First-principles data

Within r2SCAN, orthorhombic RhPd₂Ge in Fmmm, no. 69 is found to have an interband ε2 (3 eV) of 14 and an interband ε2 (5 eV) of 7.5.
Within r2SCAN, rhombohedral Y₈CSe₃S₃ in R3̄m, no. 166 is found to have an interband ε2 (0.5 eV) of 42, an interband ε2 (0.75 eV) of 30, an interband ε2 (1 eV) of 24, an interband ε2 (1.25 eV) of 19, an interband ε2 (1.5 eV) of 15 and an interband ε2 (2 eV) of 6.2.
hexagonal HfLa₃Sb₅ in P6₃/mcm, no. 193 was studied in r2SCAN+rVV10, where its interband ε2 (0.5 eV) equals 27, its interband ε2 (0.75 eV) equals 18, its interband ε2 (1 eV) equals 12, its interband ε2 (1.25 eV) equals 15, its interband ε2 (1.5 eV) equals 17 and its interband ε2 (2 eV) equals 19.
rhombohedral Zn₃Ag₆Sr₂ in R3̄c, no. 167 was studied in r2SCAN, where its interband ε2 (3 eV) equals 4.0 and its interband ε2 (5 eV) equals 3.9.
Within r2SCAN+rVV10, beta-gold monoselenide is found to have an interband ε2 (3 eV) of 5.3 and an interband ε2 (5 eV) of 13.
Within r2SCAN, monoclinic Al₃Cu₆PdLa₂ in P2/m, no. 10 is found to have an interband ε2 (0.5 eV) of 113, an interband ε2 (0.75 eV) of 55, an interband ε2 (1 eV) of 37, an interband ε2 (1.25 eV) of 25, an interband ε2 (1.5 eV) of 17 and an interband ε2 (2 eV) of 11.
Within r2SCAN, cubic AlCuPdMg in F4̄3m, no. 216 is found to have an interband ε2 (3 eV) of 14 and an interband ε2 (5 eV) of 5.8.
Ti₅Si₂C₃ MAX phase was studied in r2SCAN, where its interband ε2 (0.5 eV) equals 44, its interband ε2 (0.75 eV) equals 18, its interband ε2 (1 eV) equals 20, its interband ε2 (1.25 eV) equals 24, its interband ε2 (1.5 eV) equals 24 and its interband ε2 (2 eV) equals 19.
Within r2SCAN, orthorhombic Ir₂RhNpB₂ in Cmmm, no. 65 is found to have an interband ε2 (0.5 eV) of 44, an interband ε2 (0.75 eV) of 36, an interband ε2 (1 eV) of 30, an interband ε2 (1.25 eV) of 28, an interband ε2 (1.5 eV) of 25 and an interband ε2 (2 eV) of 24.
Ti2PdN in P63/mmc was studied in r2SCAN, where its interband ε2 (3 eV) equals 16 and its interband ε2 (5 eV) equals 9.7.
Within r2SCAN, tetragonal PtRh₄La₂Sb₃ in P4̄m2, no. 115 is found to have an interband ε2 (3 eV) of 12 and an interband ε2 (5 eV) of 8.7.
Within r2SCAN, orthorhombic Nb₅Si in Cmmm, no. 65 is found to have an interband ε2 (0.5 eV) of 114, an interband ε2 (0.75 eV) of 73, an interband ε2 (1 eV) of 53, an interband ε2 (1.25 eV) of 49, an interband ε2 (1.5 eV) of 49 and an interband ε2 (2 eV) of 26.
Within r2SCAN, Rh2ZnSn2 in P4/mbm is found to have an interband ε2 (0.5 eV) of 73, an interband ε2 (0.75 eV) of 33, an interband ε2 (1 eV) of 18, an interband ε2 (1.25 eV) of 21, an interband ε2 (1.5 eV) of 20 and an interband ε2 (2 eV) of 17.
orthorhombic AlScGe in Pnma, no. 62 was studied in r2SCAN, where its interband ε2 (3 eV) equals 18 and its interband ε2 (5 eV) equals 12.
orthorhombic V₅Sb in Cmmm, no. 65 was studied in r2SCAN, where its interband ε2 (0.5 eV) equals 69, its interband ε2 (0.75 eV) equals 55, its interband ε2 (1 eV) equals 45, its interband ε2 (1.25 eV) equals 36, its interband ε2 (1.5 eV) equals 29 and its interband ε2 (2 eV) equals 21.
CaPd2Si2 in I4/mmm was studied in r2SCAN, where its interband ε2 (0.5 eV) equals 53, its interband ε2 (0.75 eV) equals 40, its interband ε2 (1 eV) equals 30, its interband ε2 (1.25 eV) equals 21, its interband ε2 (1.5 eV) equals 17 and its interband ε2 (2 eV) equals 9.8.